Simulation summary

[PBEsol on rescaled r2SCAN geometries] AlTi (space group P4/mmm, #123), freestanding 0.47-nm-diameter nanowire oriented along the [110] direction, indices of the four-atom cell, 3 atoms per repeat, as Al2Ti, 300 K, current along the wire (remark: not checked against measurements; the relaxation wasn't fully converged): ballistic conductance = 2.99 G₀, specific ballistic conductance G_b/A = 1.37 ×10¹⁵ S/m², Sharvin conductance per unit area relative to the bulk value = 1.54, conductivity relative to bulk at the same constant relaxation time = 1.81, majority-spin fraction of the ballistic conductance = 65 %